First-principles data

metathesis reaction Nb(CH3)2F3 + Al(CH3)3 → Nb(CH3)3F2 + Al(CH3)2F in the gas phase
functional: ωB97X-D3(BJ)
d(Nb–C) of the new bond in the first product: 2.13 Å
Mayer bond index for the Nb-C bond formed in the first product: 1.11
Hirshfeld charge of Nb in the first product: 0.90 e
new Al–F bond length in the second product: 1.67 Å
Al–F Mayer bond order in the second product (new bond): 1.06
partial atomic charge of aluminum in the second product (Hirshfeld method): 0.65 e